Simulation summary

Compound & Space group & System & Theory & Remark & Result \\
\hline
pristine W(110) & - & triethylaluminium adsorbed on a full inhibitor layer of aniline (bound by aniline → C6H6N* + ½ H2; 2.0 per nm²), less one molecule per cell,, surface cell area 1.48 nm² & optB88-vdW//r2SCAN+rVV10 & not checked against measurements & molecular ΔE$_{ads}$ (negative for binding) -2.14 eV \\
single Zn impurity in phosphosilicate glass at 1 P : 8 Si & - & E$_F$ halfway between the valence and conduction band edges & r2SCAN & not checked against measurements; the glass is a bond-switching model; no lower charge was tried & equilibrium charge state 0.00 e \\
gaseous InH(OH2) & - & name: aquahydridoindium & ωB97X-D3(BJ) & - & Hirshfeld charge q(In) 0.17 e; net Hirshfeld charge on the single-atom hydrogen ligand of the central indium -0.24 e; Hirshfeld charge on the aqua ligand 0.08 e \\
hydroxylated m-ZrO$_2$($\bar{1}$11) surface (4.5 bridging OH/nm²) & - & reaction O-H* + Ru(EtCp)2 → O-Ru(EtCp)* + EtCpH (Ru(EtCp)2 = bis(ethylcyclopentadienyl)ruthenium) at a full inhibitor layer of acetic acid (bound by AcOH + OH* → C2H3O2* + H2O; 4.5 per nm²), less one molecule per cell,, 1.33 nm² surface unit cell, gas-phase pressure of 10 Pa & transition-state theory on HSE06-D3(BJ)//r2SCAN+rVV10 & not checked against measurements; with estimated vibrations & log10(net TOF / s⁻¹) at 150 °C, without competing reactions -26.5; log10(net TOF / s⁻¹) at 250 °C, without competing reactions -21.7; log10(net TOF / s⁻¹) at 350 °C, without competing reactions -18.5 \\
a-InZnO (In:Zn = 1:1) & - & In atom (bonded to 5 O at 2.09 to 2.19 Å), no defects, quench #3 & r2SCAN with semicore states & such values missed their lab check, which had only other elements; a learned potential made the glass; the sign means little, as η is near 1 & ¹¹⁵In nuclear quadrupole coupling constant (C_Q) 166 MHz \\
Si(100)(2×1) with 0.5 ML OH and 0.5 ML H paired on each dimer, with OH confined to one side of the row & - & Mo atom (bonded to 2 O and 2 Cl, and to O of the surface) of intact adsorbed MoO2Cl2, adsorbate coverage of 0.85 per nm² & HSE06 ΔSCF on r2SCAN+rVV10 geometries & its lab check passed, but had no case like this; its calibration, in a metal, may not carry over; at best metastable, as a reacted form is lower; less sure, as electrons probably drifted into a level that the hole pulls down; functionals disagree widely; less sure for a transition metal in a compound & Mo 3d5/2 binding energy (referenced to the vacuum level of the adsorbate-free surface, calibrated to one measured line) 236.79 eV \\
gaseous PdI & - & name: palladium monoiodide & ωB97X-D3(BJ) & - & vibrational zero-point energy 0.014 eV; harmonic wavenumber (ω$_e$) 224 cm^-1 \\
neutral Na atom interacting with a neutral Nb atom in vacuum & - & spin-polarized (unrestricted), lowest state found & scalar-relativistic MP2 & unlike r2SCAN's & N$_α$ − N$_β$ at R = 1.1 Å 0.00 \\
α-cristobalite SiO$_2$(101) surface with 4.9 single silanols/nm² & - & etch step (*O)3Si(SH) + H2O(g) → (*O)3Si(OH) + H2S(g) (H2O replacing SH), cell area 1.63 nm² & r2SCAN+rVV10 & this method missed its lab check on barriers; a higher saddle may lie on the way & energy barrier from the adsorbed reactants to the transition state 1.32 eV; barrier height relative to the separated reactants 0.56 eV; reverse barrier from the adsorbed products 1.44 eV \\
an extra Cu atom in amorphous WO3 & - & mean over cells' lowest sites & HSE06 on r2SCAN geometries & not checked against measurements; a learned potential made the glass & (+/2+) charge transition level above the VBM 3.00 eV \\
C$_2$H$_2$(ads) → CHC(ads) + H(ads) on Si-terminated RhSi(011) (MnP type, axes b < a < c) & - & - & rev-vdW-DF2 & this method missed its lab check & intrinsic activation energy of the surface step, from the adsorbed reactant 1.28 eV; TS energy vs. gas-phase reactant -0.91 eV \\
wurtzite aluminum nitride & P6$_3$mc & pair made of a N vacancy and a H interstitial defect (V$_\text{N}$–H$_\text{i}$), charge -1, spin 1/2, about C1 symmetry, nucleus: N with 4 Al at 1.85 to 1.94 Å, 4.85 Å from the atom with the most spin & r2SCAN on HSE06 geometries & in a test radical the isotropic part was over 25% off the all-electron value & ¹⁴N isotropic hyperfine coupling constant 17.6 MHz; dipolar hyperfine coupling T of ¹⁴N (A∥ = A$_{iso}$ + 2T) 1.57 MHz \\
the (114)[1-10] symmetric tilt grain boundary in β-Sn & - & - & RPBE & the same calculation in r2SCAN missed its lab check; a lower structure may exist; may depend on the cell's size; sensitive to the k-points & grain boundary energy 0.162 J m⁻² \\
the reaction SiBr2CH3* → CH3* + SiBr2* on Si-terminated Mo3Si(110) & - & - & optB88-vdW//rev-vdW-DF2 & the same calculation in rev-vdW-DF2 missed its lab check & intrinsic activation energy of the surface step, from the adsorbed reactant 1.32 eV \\
disordered RuO$_2$ adlayer on Ru(0001) with surface OH coverage of 3.8 per nm² (model of native RuOx on Ru) & - & reaction OH* + Hacac → acac* + H2O (Hacac = acetylacetone (enol)), 1.57 nm² surface unit cell, gas-phase pressure of 10 Pa & transition-state theory on r2SCAN+rVV10 & this method missed its lab check on sticking probabilities; an unconfirmed saddle; one patch of a glass that a learned potential made; with estimated vibrations & activation energy for reaction out of the adsorbed state from the Arrhenius equation at 250 °C 0.77 eV; log₁₀ of the Arrhenius prefactor for the surface reaction starting from the adsorbed state, in s⁻¹, at 250 °C 13.0; log10 of the rate constant from the adsorbed state in s⁻¹ at 250 °C 5.6; decadic logarithm of the reverse reaction rate constant, k in s⁻¹, at 250 °C 12.5; log10 of the fraction of impinging molecules that react at 250 °C -0.8 \\
a-InGaO (In:Ga = 1:5) & - & In atom (with a share of the trapped electrons; neighbours O at 2.15, 2.21, 2.21 and 2.56 Å; nearest metal Ga at 2.59 Å; 3.85 Å from the defect) at an O vacancy holding one H (charge -1; as H on metal; the missing O was bonded to 3 Ga; nearest metals Ga at 1.8 Å, Ga at 1.9 Å, Ga at 2.2 Å, Ga at 3.3 Å and Ga at 3.9 Å) & r2SCAN & such values missed their lab check, which had only other elements; a learned potential made the glass; metals trap two of the electrons, and in HSE06 such forms are almost never as stable as charge +1; the sign means little, as η is near 1 & ¹¹⁵In nuclear quadrupole coupling constant (C_Q) 424 MHz; asymmetry parameter η of the electric field gradient tensor 0.90 \\
HCOOH* → COOH* + H* on Rh(111) precovered with 3.0 CH$_2$CHCH$_2$/nm² & - & supercell area of 1.01 nm² & optB88-vdW//rev-vdW-DF2 & not checked against measurements & reaction energy for separately adsorbed reactants and products -0.70 eV \\
reaction of adsorbed N,N'-dimethylacetamidinate with adsorbed CH$_3$OH to give adsorbed N,N'-dimethylacetamidine and adsorbed CH$_3$O on Ni(111) & - & HMe-amd: N,N'-dimethylacetamidine, Me-amd: N,N'-dimethylacetamidinate & harmonic transition-state theory on rev-vdW-DF2 & this method missed its lab check on barriers & log10 of the site-normalized forward rate constant in s⁻¹ at unit coverages, 200 °C 10.3; log10 of the site-normalized forward rate constant in s⁻¹ at unit coverages, 300 °C 10.4; log10 of the site-normalized forward rate constant in s⁻¹ at unit coverages, 400 °C 10.4; log10 k$_b$ (s⁻¹ per site, unit coverages) at 300 °C 10.1 \\
wurtzite zinc oxide & P6$_3$mc & pair made of a Sn-on-Zn substitution and a Zn vacancy (SnZn–VZn), charge +1, spin 1/2, about C1 symmetry, nucleus: Zn with 4 O at 1.94 to 2.00 Å, 2.0 Å from the atom with the most spin & PBEsol on HSE06 geometries & - & quadrupole coupling constant of ⁶⁷Zn 10.3 MHz; spin density integrated over the atom's Voronoi cell 0.015 electrons \\
β-gallium oxide & C2/m & pair made of a N-on-O substitution and an O vacancy (NO–VO), charge -1, at a 4-fold site of O and a 3-fold site of O, C1 symmetry, local vibrational mode: the only one, mainly a stretch of Ga-N & r2SCAN & may lie within the host's longitudinal optical band & fraction of the mode's kinetic energy localized on the defect's N atom 0.73; fractional contribution to the mode kinetic energy from an O atom in the neighbourhood of the defect 0.14; fraction of the mode's kinetic energy on a Ga atom 1.86 Å from the defect's N atom 0.03 \\
non-crystalline InGaZnO$_4$ & - & In atom (bonded to 6 O at 2.09 to 2.25 Å), no defects, quench #3 & r2SCAN with semicore states & such values missed their lab check, which had only other elements; a learned potential made the glass & ¹¹⁵In nuclear quadrupole coupling constant (C_Q) 246 MHz \\
amorphous In-Zn oxide (In:Zn = 1:5) & - & O atom (bonded to 1 In and 3 Zn; to 1 In and 4 Zn without the defect; 2.55 Å from the defect) at an O vacancy (charge +2; the missing O was bonded to 2 In and 2 Zn; nearest metals In at 1.8 Å, Zn at 2.2 Å, Zn at 2.5 Å, In at 2.9 Å and Zn at 3.2 Å) & HSE06 on r2SCAN geometries & such values missed their lab check; a learned potential made the glass & C_Q (e²qQ/h) of ¹⁷O -3.40 MHz \\
pseudomorphic gold on aluminum (100) & - & 1 ML & r2SCAN+rVV10 & - & electron work function 4.84 eV; shortest bond from the contact layer to a substrate Al atom 2.68 Å; absolute value of the Hirshfeld-projected spin moment per atom, top layer 0.00 μ_B; surface d-band center vs. E$_F$, top layer -4.85 eV \\
hydrogen interstitial (H_i) in amorphous Ga-Zn oxide with Ga:Zn = 1:5 & - & 150-atom cell, configuration 1, Fermi energy at the conduction band edge, ½H$_2$ reference & HSE06 (relaxed in HSE06) & a learned potential made the glass; not checked against measurements & minimum formation energy among the sites for charge +1 -0.88 eV; lowest formation energy over sites at charge -1, considering only hydride configurations at -1 0.03 eV \\
attack of H$_3$PO$_4$(aq) that breaks the Si–N bond of Si(NHSiH$_3$)$_2$F-NHSiH$_3$ (a cluster representing silicon nitride) & - & extra explicit waters: 3, etchant: 1 M, mechanism: associative & PBE0-D3(BJ)/SMD//B3LYP-D4 & this method missed its lab check & G(reactant complex) − G(separated reactants) at 25 °C 22.5 kJ/mol; ΔG of TS1 for Si-O bond formation at 25 °C with respect to the separate reactants 40.4 kJ/mol; ΔG(INT1, adduct) at 25 °C relative to separated reactants 29.6 kJ/mol; G(TS2) − G(separated reactants) for H transfer at 25 °C 35.1 kJ/mol; free energy of intermediate 2 (an adduct) with respect to the isolated reactants at 25 °C 6.9 kJ/mol; G$_{rel}$ of the 3rd intermediate (adduct, T = 25 °C, zero at isolated reactants) -2.5 kJ/mol \\
Al(CH3CH(CH2)CH3)2(Me-amd) adsorbed on Al-terminated θ-CuAl2(001) & - & Me-amd: N,N'-dimethylacetamidinate & optB88-vdW//rev-vdW-DF2 & the same calculation in rev-vdW-DF2 missed its lab check on binding energies & adsorption free energy in the harmonic approximation at 200 °C and 10 Pa -0.35 eV; adsorption free energy in the harmonic approximation at 300 °C and 10 Pa 0.02 eV; adsorption free energy in the harmonic approximation at 400 °C and 10 Pa 0.39 eV \\
vacuum-separated HfO$_2$ (211) slab containing 5 cation planes and constructed from the antipolar orthorhombic structure (space group Pbca) & - & orientation given for a 10.0 × 5.2 × 5.0 Å bulk cell, each surface carrying 4 adsorbed H$_2$O per 89 Å² & one-shot HSE06 on r2SCAN+rVV10 orbitals and geometries & the same calculation in r2SCAN+rVV10 missed its lab check & surface formation energy (mean of both faces, relative to the crystal and free H2O at 0 K) 0.37 J m⁻²; adsorption energy per H$_2$O relative to the bare film (negative if favorable) -1.207 eV \\
α-alumina & R$\bar{3}$c & As-on-Al substitution (AsAl), charge +1, spin 1/2, about C3 symmetry, nucleus: Al with 6 O at 1.85 to 1.97 Å, 3.54 Å from the atom with the most spin, mean of 3 alike & PBEsol on HSE06 geometries & this charge is never the stable one; the isotropic part lacks core polarization & ²⁷Al isotropic hyperfine coupling constant 3.84 MHz; ²⁷Al anisotropic hyperfine constant b (A∥ = a + 2b) 0.62 MHz \\
calcium fluoride & Fm$\bar{3}$m & Ti interstitial defect (Ti$_\text{i}$) & HSE06 & a lower state may be missing; the guest may have taken a host atom's site; this method missed its lab check on levels & zero-phonon line for electron capture in charge state +3 5.51 eV; lattice relaxation energy for electron capture by the +3 charge state 2.67 eV; peak photon energy emitted if electron capture by the +3 charge state is radiative 2.85 eV; emission bandwidth at 300 K for electron capture by a center of charge +3 0.95 eV \\
amorphous In-Ga-Zn oxide (In:Ga:Zn = 3:1:1) & - & In atom (bonded to 6 O at 2.03 to 2.36 Å), defect-free, quenched sample 2 & r2SCAN & such values missed their lab check, which had only other elements; a learned potential made the glass & ¹¹⁵In nuclear quadrupole coupling constant (C_Q) -343 MHz; asymmetry parameter η of the electric field gradient tensor 0.37 \\
(2×2)-O_hcp/Ru(0001) at θ_O = 0.25 & - & Cl atom (in Cl2Ge; bonded to Ge) of reacted GeCl4 (split into Cl2Ge (on O and Ru) and 2 × Cl (on Ru)), adsorbate coverage of 0.99 per nm² & r2SCAN on r2SCAN+rVV10 geometries & other products may be lower & ground-state q$_{Bader}$(Cl) -0.50 e; final-state Bader charge of Cl, including the core-hole charge 0.07 e; number of electrons gained by the adsorbate on core-hole formation from Bader analysis, which overestimates the charge transfer 0.73 \\
orthorhombic germanium selenide & - & La-on-Ge substitution (LaGe), under the most favourable growth conditions for the dopant, Δμ_La = -5.33 eV and Δμ_Ge = 0 eV relative to the elemental phases & r2SCAN+rVV10 with HSE06 band edges + a hydrogenic model with r2SCAN's band mass & not converged with the cell's size; not checked against measurements & formation energy at the VBM for charge state 0 1.68 eV \\